Simulation summary

HSE gives interstitial cobalt (Co_i) in monoclinic hafnium oxide (charge +2, spin 1/2, about Ci symmetry, nucleus: Hf with 7 O at 2.05 to 2.23 Å and 1 Co at 2.53 Å, 2.53 Å from the atom with the most spin, mean of 2 alike) (remark: hardly checked against measurements for such a metal; the isotropic part lacks core polarization) a ¹⁷⁷Hf principal hyperfine coupling constant (smallest in magnitude) of -0.01 MHz, a ¹⁷⁷Hf principal hyperfine coupling constant (middle by magnitude) of -0.65 MHz and a ¹⁷⁷Hf principal hyperfine coupling constant (largest in magnitude) of -1.04 MHz.